When the (11-20) TlCdCrCl6 surface (space group P312) (film 9.7 angstroms in thickness) is calculated with r2SCAN, the maximum spin magnetic moment on a single atom is 2.824 μ_B. We ran PBEsol on the (110) VGeO4 surface (space group I41md) (film 4.4 angstroms in thickness) and found that its maximum spin magnetic moment on a single atom is 0.589 μ_B. When a neutral O vacancy (VO) (2-fold site) in LiCa2ReO6 (space group C2/m) (40-atom simulation cell) is calculated with r2SCAN (remark: doubtful), the maximum spin magnetic moment on a single atom is 0.388 μ_B. We ran LDA on the (100) orthorhombic YNiO3 surface (film 5.5 angstroms in thickness) and found that its maximum spin magnetic moment on a single atom is 0.690 μ_B. When the (100) PuOCl surface (space group P4/nmm) (film 3.9 angstroms in thickness) is calculated with HISS, the maximum spin magnetic moment on a single atom is 4.233 μ_B. As measured, NaCrSe2 (R-3m) has an ordered moment of 2.36 μB (for Cr, powder neutron diffraction). When NaCrSe2 (space group R3m) is calculated with optB88-vdW, the maximum spin magnetic moment on a single atom is 3.193 μ_B. When neutral C in an interstitial position (C_{i}) in NpNi2Si2 (space group I4/mmm) (40-atom simulation cell) is calculated with HSE06 (remark: doubtful: the result may have an error that comes from the set-up or the analysis), the maximum spin magnetic moment on a single atom is 3.355 μ_B. We ran rMS-RPBEl on the (11-20) RbCrF6 surface (space group R-3) (film 3.8 angstroms in thickness) and found that its maximum spin magnetic moment on a single atom is 0.962 μ_B. We ran HSE06 on Ag2MnSnBr6 (space group R-3) and found that its maximum spin magnetic moment on a single atom is 4.568 μ_B. We ran PBEsol on a (010) slab of Cr2O3 (roughly 8 angstroms thick) (remark: not the ground state) and found that its maximum spin magnetic moment on a single atom is 2.375 μ_B. We ran HSE06 on Cs2NaTiCl6 (space group Fm-3m) and found that its maximum spin magnetic moment on a single atom is 0.899 μ_B. When the (10-10) Sn2NiF6 surface (space group P-3) (film 5.1 angstroms in thickness) is calculated with PBEsol+U, the maximum spin magnetic moment on a single atom is 1.827 μ_B. When BaCuCoF6 (space group C2) is calculated with HSE06, the maximum spin magnetic moment on a single atom is 2.766 μ_B. When the (001) PuSi surface (space group Pnma) (film 5.6 angstroms in thickness) is calculated with PBEsol (remark: doubtful: the result may have an error that comes from the set-up or the analysis), the maximum spin magnetic moment on a single atom is 5.090 μ_B. In experiments on Ni2GeO4 (Fd-3m), the ordered moment is 2.2 μB (spinel, for Ni, neutron diffraction). When Ni2GeO4 (space group Fd-3m) is calculated with mBJ, the maximum spin magnetic moment on a single atom is 1.780 μ_B. We ran r2SCAN on Re substituting for Zn in ZnMoO4 (space group P2/c) (1 in 4) (remark: doubtful: differences from other cells or methods may come from unequal k-meshes, smearings or other settings) and found that its maximum spin magnetic moment on a single atom is 1.350 μ_B. We ran r2SCAN on the (0001) MnAu3 surface (space group P63/mmc) (film 7.0 angstroms in thickness) (remark: not the ground state) and found that its maximum spin magnetic moment on a single atom is 4.538 μ_B. When neutral O in an interstitial position (O_{i}) in YNi12 (space group I4/mmm) (26-atom simulation cell) is calculated with HSE06, the maximum spin magnetic moment on a single atom is 0.957 μ_B. We ran LDA on K4MnBr6 (space group R-3c) and found that its maximum spin magnetic moment on a single atom is 4.782 μ_B. We ran DD-RSH-CAM on La substituting for Ba (6-fold site) in Ba4HfO6 (space group R-3c) (1 in 16) and found that its maximum spin magnetic moment on a single atom is 0.076 μ_B. We ran r2SCAN on a W-for-Nb substitution (WNb) in LiSc2NbO6 (space group R3) (1 out of 4) (remark: doubtful: differences from other cells or methods may come from unequal k-meshes, smearings or other settings) and found that its maximum spin magnetic moment on a single atom is 0.407 μ_B. We ran LDA on a neutral Al-on-Sb antisite (AlSb) (site 2 of 2) in Al4PAsSb2 (space group R3m) (32-atom simulation cell) and found that its maximum spin magnetic moment on a single atom is 0.014 μ_B. When the (11-20) surface of SrCrF6 (space group R-3m) (7.1 Å film) is calculated with r2SCAN, the maximum spin magnetic moment on a single atom is 1.942 μ_B. We ran PBEsol on the (010) FeBi2SnO6 surface (space group P21/c) (film 12.0 angstroms in thickness) and found that its maximum spin magnetic moment on a single atom is 3.394 μ_B.